Computed values

r²SCAN predicts that an O atom (bonded to 2 In and 2 Ga; 2.41 Å from the defect) at interstitial H (charge -1; as a hydroxyl; nearest metals Zn at 2.3 Å, Ga at 2.3 Å, In at 2.6 Å, Ga at 2.7 Å and Ga at 3.2 Å) in amorphous form of InGaZnO4 (remark: not checked against measurements; a learned potential made the glass; it may ionize in a larger cell; metals trap two of the electrons, and in HSE06 such forms are almost never as stable as charge +1; includes a lasting rearrangement of the glass; without the cell's charged background, about 0.2 eV higher per unit of positive charge; with the core hole its sign may differ) has a ΔEB(O 1s, initial state) with respect to the pristine-film O average of 0.01 eV and an initial-state O 1s core-level shift (CLS) from the same atom's binding energy in the pristine structure of -0.32 eV.